DFT results

Calculations on a Zr-for-Hf substitution (Zr_Hf) in D023 hafnium trialuminide (Zr doping level: 25%) with PBE yield a unit cell dimension a of 4.004 Å, a cell parameter along the c axis of 17.23 Å, an avg. dopant–NN distance (12 neighbors) of 2.910 Å and a relative variation of the volume per atom of 0.401 %.
Calculations on the (001) surface of ZnWO4 [P2/c] (9.9 Å film) with LDA yield an ionization energy of 7.88 eV.